Simulation summary

Crystal; Space group; Case; Functional; Remark; Result
Pb3SnSSe3; Pmm2; As_Se (site 2 of 3), 1 in 12; r2SCAN; doubtful: the cells may differ in a second way, such as a distortion that only some of them made, so their differences needn't come from the stated change; substitution energy 1.17 eV
(110)-oriented Pt5Cu surface; C2/m; 10.7 Å film; r²SCAN+SOC; -; density of states within about 0.2 eV of the Fermi level 1.133 states/eV per atom
α-PbO2-type tin dioxide; Pbcn; P_Sn, 1 in 8; r2SCAN; -; substitution energy 2.18 eV
Mg4HfAg5; P4/mmm; -; r2SCAN; -; density of states within about 0.2 eV of the Fermi level 0.437 states/eV per atom
CaLa3Pt2Si2; Pm; -; PET-OMAD-S (machine-learned potential); -; volume 24.7 Å³/atom
Ti8N4O; P-4m2; V_Ti^0 (next to 3 N), 26-atom cell; r2SCAN; -; "mean outward shift of the defect site's first shell of neighbours 0.024 Å; largest shift of a host atom 0.180 Å"
Ba3ZrRu2O9; P6_3/mmc; P_O (next to 2 Ru), 1 in 18; r2SCAN; -; density of states within about 0.4 eV of the Fermi level 0.400 states/eV per atom
A15 Mo3Pt; Pm-3n; Pd_Mo, 4.17% Pd; r2SCAN; doubtful; density of states within about 0.4 eV of the Fermi level 0.905 states/eV per atom